DFT (r2SCAN) run on regular arsenic-arsenic bond near the interface of Al2O3 with the arsenic-terminated (001) face of GaAs, 1.0 Å into the GaAs from interface 1, the upper As-terminated (001) face of GaAs against Al2O3, total charge 0, reaction: As-As + H2O → As-OH + H-As (remark: one path at one site in one model; an end point may not be fully relaxed; more than one step, with one saddle converged; not checked against measurements) finished: relative energy of the transition state (zero: separated neutral site and H2O gas molecule) = 1.19 eV
r²SCAN+rVV10 run on regular Si-O bond near the interface of SiO2 on the polar faces of 4H-SiC, 0.1 Å into the amorphous SiO2 from interface 1, the Si face, (0001), of 4H-SiC against SiO2, total charge 0, reaction: Si-O + H2O → Si-OH + H-O (remark: one path at one site in one model; the bonds that change differ from those named; more than one step, with one saddle converged; not checked against measurements) finished: relative energy of the transition state (zero: separated neutral site and H2O gas molecule) = 2.01 eV